Formula & Space group & Method & Remark & E$_{mix}$ (ref. Sr$_{3}$V$_{2}$O$_{8}$ and Sr$_{3}$P$_{2}$O$_{8}$, both R$\bar{3}$m) [meV/atom] \\
\hline
Sr$_{3}$VPO$_{8}$ & R3m & LAK & doubtful: it includes the strain energy of another functional's geometry & 11.84 \\